Computed values

Crystal; Symmetry; Case; Method; Result
CuSbTe; Pmn21; -; LDA; DOS near EF (about ±0.2 eV) 0.382 states/eV per atom
tetragonal In3GaAs4 (indium gallium arsenide); #139; at p = 2 GPa; GGA-PBEsol; DOS near EF (about ±0.2 eV) 0.526 states/eV per atom
rhombohedral BaCu4P2 (barium copper phosphide); #166; (0001) plane strained biaxially by -2%; HSE06; DOS near EF (about ±0.2 eV) 0.165 states/eV per atom
monoclinic Ta2Nb2C5 (tantalum niobium carbide); #8; (001) plane strained biaxially by +2.4%; r²SCAN; "DOS near EF (about ±0.2 eV) 0.366 states/eV per atom; energy relative to the unstrained structure 22.69 meV atom⁻¹; direction-averaged in-plane stress σip (positive for tension) 12.06 GPa"
hexagonal Ti4GaSn intermetallic; #187; (0001) plane strained biaxially by -0.5%; r²SCAN; "DOS near EF (about ±0.2 eV) 0.886 states/eV per atom; energy relative to the unstrained structure 0.967 meV atom⁻¹; direction-averaged in-plane stress σip (positive for tension) -1.570 GPa"
tetragonal MgPt2Al intermetallic; #123; uniaxial strain ε = +0.5% along [001]; LAK; "DOS near EF (about ±0.2 eV) 0.257 states/eV per atom; average vF 8.073 10⁵ m/s"
NbPt2Co; P4/mmm; -; SCAN+rVV10; "DOS near EF (about ±0.2 eV) 0.388 states/eV per atom; average vF 3.091 10⁵ m/s"
tetragonal BaZnSb2 (barium zinc antimonide); #129; -; GGA-PBEsol; DOS near EF (about ±0.2 eV) 0.168 states/eV per atom